crystal  space group  system  method  remark  result
tetrataenite (NiFe)  -  Re replacing Ni, x_Re = 25%  PBEsol+SOC  doubtful  density of states within about 0.4 eV of the Fermi energy 1.079 states/eV per atom; total spin moment per cell 8.908 μB; largest local magnetic moment (spin contribution) 2.060 μB; largest magnitude of the atomic orbital moment μL 0.076 μB
Sc3In  No. 221  -  PBEsol  -  density of states within about 0.4 eV of the Fermi energy 1.428 states/eV per atom
antiperovskite La3PbC  -  -  PBEsol  -  density of states within about 0.4 eV of the Fermi energy 0.595 states/eV per atom
Y4Ga2O  P21/m  -  GAM  -  density of states within about 0.4 eV of the Fermi energy 0.696 states/eV per atom